Computed values

Within PBE, AgCuO<sub>4</sub> [Imma] (uniaxial strain ε = -1% along [010]) is found to have a distance from oxygen to the furthest atom in its first coordination sphere of 2.075 Å and an average transverse strain of 0.214 %.

nitratine (NaNO3) [R-3c] (-0.75% biaxial strain in the (0001) plane) was studied in HSE06@PBE, where its calculated smallest valence-to-conduction band gap at the same k-point equals 5.499 eV.

Within PET-OMAD-S (machine-learned potential), BiBr<sub>9</sub>Cs<sub>3</sub>Sb [P3m1] (uniaxial strain ε = -1.2% along [1-100]) is found to have a strain energy E<sub>s</sub> of 0.218 meV per atom and a σ<sub>uniaxial</sub> (tensile > 0) of -0.167 GPa.

Hg<sub>2</sub>IP [R3m] (uniaxial strain ε = +2.4% along [11-20]) was studied in PBE+D3(BJ), where its a-axis length equals 4.354 Å, its c-axis length equals 22.95 Å, its density ρ equals 7.259 g/cm3, its mean nearest-neighbor separation equals 2.610 Å, its shortest Hg nearest-neighbour distance equals 2.443 Å and its distance from mercury to the furthest atom in its first coordination sphere equals 2.550 Å.